Simulation summary

HSE06 run on PbZnSeTe in No. 160, same cell size and shape as HgZnSeTe finished: calculated smallest direct gap = 1.427 eV
DD-r2SCANH run on K2Na2OSe in No. 99, under biaxial strain of +0.8% in the (100) plane finished: calculated smallest direct gap = 4.065 eV
HSE06 run on CdSe in Fm-3m, +1% biaxial strain in the (001) plane (remark: doubtful) finished: calculated smallest direct gap = 1.677 eV [measured: unstrained CdSe (wurtzite, P63mc): band gap 1.75 eV (300 K)]
rVV10 run on SiHF3 in No. 36, 3 GPa finished: calculated smallest direct gap = 8.083 eV
sX-LDA run on Cs2Sr2PAs in No. 99 finished: calculated smallest direct gap = 1.395 eV
HISS run on ZrMoS4 in Cm (remark: doubtful) finished: calculated smallest direct gap = 0.479 eV
r2SCAN run on ZnPbO3 in No. 148 finished: calculated smallest direct gap = 0.366 eV
mBEEF run on monoclinic InVO4 in C2/m finished: calculated smallest direct gap = 3.431 eV